Calculated properties

Crystal; Symmetry; Case; Method; Remark; Residual resistivity in the dilute limit [μΩ cm per at.%]
LiAl; Fd-3m; interstitial Al; RPBE + defect scattering theory; "not checked against measurements; may not be converged with the cell's size; a host atom left its site as it relaxed; another form has nearly the same energy"; 36.5
aluminium; Fm-3m; substitutional Zr; PBEsol + defect scattering theory; -; 6.05